First-principles data

Formula  Space group  Case  Method  Remark  Result
IrPdGe$_{2}$Si$_{2}$  R-3m, No. 166  -  DFT-r2SCAN  -  average volume per atom 17 Å³ per atom
CdPb$_{4}$SSe$_{4}$  I4/m, No. 87  -  PET-MAD-S 1.6 (machine-learned potential)  -  average volume per atom 28 Å³ per atom
ordered Ga$_{2.5}$Al$_{0.5}$BN$_{4}$  P3m1, No. 156  under 6 GPa pressure  DFT-r2SCAN  -  m$_{e}$* 0.33 m_e
yttrium silver selenide YAgSe$_{2}$  R-3m, No. 166  -  WC  -  calculated VBM–CBM gap 1.6 eV
intermetallic Sr$_{2}$IrNi  R3m, No. 160  -  DFT-PBEsol  -  formation energy from the elements -0.2 eV/atom
BeCd$_{3}$Se$_{2}$Te$_{2}$  Pmm2, No. 25  -  WC  -  calculated smallest direct gap 0.609 eV
Sr5N2Se2  C2/m  at 8 GPa  DFT-HSE06  -  m$_{e}$* 0.29 m_e
ordered SnS$_{1.5}$Te$_{0.5}$  P3m1, No. 156  uniaxial strain ε = +3% along [1-100]  LDA (VWN)  -  DOS near E$_{F}$ (about ±0.2 eV) 0.263 states/eV per atom
C$_{28}$H$_{26}$N$_{4}$S$_{4}$  P-1, No. 2  under 4.5 GPa pressure  DFT (LDA)  -  calculated VBM–CBM gap 0.5 eV
NiAgCu3  Cm  -  MACE-MPA-0 (machine-learned potential)  -  formation energy from the elements 0.1 eV/atom
intermetallic MnIr$_{2}$  C2/m, No. 12  -  AM05  not the ground state; doubtful  DOS near E$_{F}$ (about ±0.2 eV) 0.960 states/eV per atom
Pt4MgGa5  Cm  -1% uniaxial strain along [001]  DFT-HSE06  -  average volume per atom 17 Å³ per atom
bismuth sulfide Bi$_{3}$S$_{4}$  R-3m, No. 166  +0.8% isotropic strain within the (0001) plane  r2SCAN+D3(BJ)  -  DOS near E$_{F}$ (about ±0.2 eV) 0.333 states/eV per atom; strain-induced change in total energy 0.920 meV atom⁻¹; half-trace of the in-plane stress tensor (compression negative) 0.784 GPa
In$_{2}$B$_{3}$As$_{3}$Sb$_{2}$  Imm2, No. 44  -  DFT-PBEsol  -  average volume per atom 21 Å³ per atom
ordered AlSe$_{0.25}$S$_{0.75}$  Cm, No. 8  -  rev-vdW-DF2  -  calculated VBM–CBM gap 1.3 eV
intermetallic Pd$_{2}$CuAuZn  Cmcm, No. 63  -  DFT-HSE06  -  average volume per atom 15 Å³ per atom